Calculated properties

Within r²SCAN+rVV10, LiMgPO4 (Pnma) is found to have a bulk elastic modulus of 101 GPa. orthorhombic TaTe3 (Cmcm, No. 63) was studied in r²SCAN+rVV10, where its bulk elastic modulus equals 42 GPa. Ti3GeO8 (C222) was studied in r²SCAN, where its bulk elastic modulus equals 200 GPa. orthorhombic lutetium(III) selenide (Lu2Se3) (Fddd, No. 70) was studied in r²SCAN, where its bulk elastic modulus equals 48 GPa. Within r²SCAN, rhombohedral DyTlTe2 (R-3m, No. 166) is found to have a bulk elastic modulus of 34 GPa. monoclinic Ti3InSe6 (Cm, No. 8) was studied in r²SCAN+rVV10, where its bulk elastic modulus equals 30 GPa. orthorhombic Ni3Co7 (Amm2, No. 38) was studied in GGA-PBEsol, where its bulk elastic modulus equals 239 GPa. Within GGA-PBEsol, tetragonal ordered HgGe0.5Si0.5As2 (I-4, No. 82) is found to have a bulk elastic modulus of 64 GPa. Within GGA-PBEsol, trigonal Ga2MoTi3 (P-3m1, No. 164) is found to have a bulk elastic modulus of 155 GPa. Within r²SCAN+rVV10, Y3GaO6 (Cmc21) is found to have a bulk elastic modulus of 154 GPa. Within r²SCAN+U, Li2Cu5Si4O14 (P-1) is found to have a bulk elastic modulus of 84 GPa. Within r²SCAN+rVV10, orthorhombic magnesium tetraboride (MgB4) (Pnma, No. 62) is found to have a bulk elastic modulus of 165 GPa.